First-principles data

| Formula | Space group | Theory | Result |
|---|---|---|---|
| CaScCr2O8 | I-4m2 | r2SCAN+U | ρ × λ (worst axis) 369 ×10⁻¹⁶ Ω m²; current spin polarisation P 100 % |
| BaNi₂Zn₃ | Cmcm | DFT (r2SCAN) | abs(CQ) for Ni 14.5 MHz; highest-frequency Ni NQR line 7.28 MHz |
| La₃CeO₆ | R-3 | r2SCAN+U | spin splitting between the valence band edges 3.26 eV; spin splitting between the conduction band edges 0.04 eV |
| Co₂Ni₅Rh₄ | C2/m | DFT (r2SCAN) | ΔEf 0.03 eV atom⁻¹ |
| La₂Au₄ZnBi | P-3m1 | DFT (r2SCAN) | bandgap calculated with spin–orbit coupling (SOC) 0.00 eV |
| FrV(SO4)2 | P-3 | r2SCAN+U | V atomic magnetic moment μ(V) 1.58 μ_B |
| Sr₅Ca₃Mn₅Ti₃O₂₄ | P1 | r2SCAN+U | electron effective mass perpendicular to that direction 0.32 mₑ |
| Zr3Rh2PdZn3 | P-62m | DFT (r2SCAN) | average Bader charge of Zr 1.61 e; average Bader charge of Rh -1.66 e; average Bader charge of Pd -1.07 e; average Bader charge of Zn -0.15 e |